crystal, symmetry, system, theory, remark, result, measured
HfVS4, P2/m, -, PBE+D3(BJ), -, formation energy -1.26 eV per atom, -
ordered Hf0.5Zr0.5Si0.5Ge0.5O4, I-4, "Nb(Zr), sublattice concentration 1/4", PBE, -, M_tot per cell 1 μB, -
LaCu2, P6/mmm, -, RPBE, -, electronic DOS in a window of about ±0.4 eV centered on the Fermi energy 0.661 states/eV per atom, -
CuAu-ordered GaAlN2, P-4m2, "neutral Li interstitial, 32-atom cell, from the pure elements", PBE, doubtful: it includes the strain energy of another functional's geometry, formation energy 2.62 eV, -
NaInF4, R-3m, "Ca substituting for In, 1 in 4", PBEsol, -, M_tot per cell 1 μB; maximum local spin moment 0.187 μB, -
CdI2-type MgCl2, -, "V(Cl) (q = 0), Mg-rich chemical potentials, 72 atoms per supercell, biaxial ε_∥ = +1% in (0001)", SevenNet-0+D3(BJ) (machine-learned potential), -, formation energy -0.22 eV, -
ordered Na0.5K0.5Cl (11-20), R-3m, film 4.3 angstroms in thickness, HSE06@PBE, -, conduction band minimum below the vacuum level 1.44 eV, -
TiGeSi2N4O2, P1, -, PBE, doubtful, hole effective mass (harmonic mean over directions) 2.812 m0, -
Ca2Ti2O5S, Amm2, -, PBE, -, highest zone-center phonon frequency of the computed cell 819.3 cm^-1, -
WZ AlAs (10-10), -, film 10.3 angstroms in thickness, PBE+D3(BJ), "doubtful: the k-points may have missed a band edge, or a crossing of bands", conduction band minimum below the vacuum level 3.64 eV, AlAs (F-43m): electron affinity = 3.5 eV (300 K)
TiAl2, I41/amd, "(001) surface, 18.1 Å film", PBEsol, -, surface energy σ 1.76 J/m^2, -
Nb3WSi8, Immm, "V(Nb) (q = 0) (site 1 of 2), 36-atom cell, chemical potentials of the pure elements", PET-OMat-S (machine-learned potential), -, formation energy 4.37 eV, -
α-Sn (110), -, "slab thickness 9.4 Å, H-passivated", WC, -, surface formation energy with respect to the bulk and H2 molecules 0.393 J/m^2, -
wurtzite InN, P63mc, "(10-10) surface, 12.3 Å film", PET-OMAD-S (machine-learned potential), -, surface energy σ 1.33 J/m^2, -
ordered Mg0.375Zn0.625Te, Pmm2, "V(Mg) (q = 0) (site 2 of 2), calculated in a cell of 32 atoms", PBEsol, "doubtful: the moment doesn't fit the electron count, so bands are partly filled on this k-mesh", M_tot per cell 1.334 μB; maximum local spin moment 0.136 μB, -
NbW3S4Se4, Pm, -, PBE+D3(BJ), -, cell length a 5.636 Å; length of lattice vector b 3.253 Å; lattice constant c 12.33 Å, -
ZrO2, P4_2/nmc, "V(Zr) (q = 0), 24-atom simulation cell, Zr-rich chemical potentials", PET-OMat-S (machine-learned potential), -, formation energy 16.16 eV, -
body-centered cubic V, -, -, PBEsol, -, electronic DOS in a window of about ±0.2 eV centered on the Fermi energy 1.788 states/eV per atom; mean Fermi speed 3.923 10⁵ m/s, -
SnS2 (001), Fd-3m, film 10.4 angstroms in thickness, r2SCAN, -, surface energy σ 0.39 J/m^2, -
ZrSSe, P-3m1, "2D sheet, N = 4 layers", PBE+D3(BJ), -, energy of cleavage 0.49 J/m^2, -
In2Ga4PAs5, Pm, "Ge(In) (next to 2 As and 2 P), sublattice concentration 1/4", PBEsol, doubtful: it includes the strain energy of another functional's geometry, substitution energy 0.90 eV, -
ScAlN2, P3m1, "(11-20) surface, 10.0 Å film", HSE06, -, calculated band gap E_g 3.20 eV, -
Zn3O2S (100), Imm2, film 6.9 angstroms in thickness, HSE06@PBE, -, conduction band minimum below the vacuum level 4.07 eV, -
MnVN2, R-3m, -, SevenNet-l3i5 (machine-learned potential), -, single-crystal elastic constant C44 105.1 GPa; Poisson's ratio ν_H in the Hill approximation 0.363; polycrystalline P-wave velocity 8.143 km/s; S-wave velocity of the polycrystalline material 3.778 km/s; Debye temperature derived from elastic moduli 614.7 K, -